First-principles data

## ordered W₀.₅Mo₀.₅S₂, nanosheet
DFT-LDA results
ionization energy: 6.03 eV

## MgGeN2 (P3m1), +6.75% shear strain between [1-100] and [0001]
DFT (PBEsol) results
energy difference ΔE with respect to the unstrained lattice: 9.394 meV/atom
shearing stress (τ): 3.724 GPa

## Li₂PbO₂ (#19)
DFT (PBEsol) results
cell volume per atom: 13.3 Å³ per atom

## ordered Si₀.₁₂₅Ge₀.₈₇₅ (#8), (010)-plane biaxial strain: +2%
r2SCAN meta-GGA results
cell length a: 15.12 Å
lattice parameter b: 3.945 Å
c-axis lattice parameter: 7.016 Å
volumetric mass density: 4.809 g cm⁻³
nearest-neighbor distance averaged over all atoms: 2.451 Å
minimum distance from Ge to its nearest neighbors: 2.432 Å

## NbAl3 (Cmmm)
LAK results
density of states N(E) averaged over approximately EF ± 0.2 eV: 0.458 states/eV per atom
average Fermi velocity: 5.678 10⁵ m/s

## ZrGe₃O₈ (#6)
CHGNet 0.3.0 (machine-learned potential) results
cell volume per atom: 14.3 Å³ per atom

## PtCu₂Al (#10)
DFT (PBEsol) results
cell volume per atom: 13.0 Å³ per atom

## InGaAlP₃ (#156), with the lattice vectors of InGaAlAs₃
PET-MAD-S 1.6 (machine-learned potential) results
bulk modulus B: 48 GPa